C14H18F6N2O2 (P-1)
functional: r2SCAN+rVV10
B/G: 2.42
P-wave velocity V_P: 3.70 km/s
transverse speed of sound: 1.91 km/s
mean sound velocity v_m: 2.14 km/s
Debye characteristic temperature: 311 K
minimum lattice contribution to the thermal conductivity: 1.0 W/(m·K)

Fe₁₁Ge₅ (P4/mmm)
functional: r2SCAN meta-GGA
net spin moment: 1.80 μB/atom